At the DFT-PBEsol level, ordered In0.2Al0.8P in R3m, no. 160 (under biaxial strain of -0.5% in the (0001) plane) shows a volume of 21.2 Å³ per atom.
According to HISS, Cs2MgI2Cl2 in I4/mmm, no. 139 (uniaxial strain ε = -1.5% along [100]) has a volume of 37.0 Å³ per atom.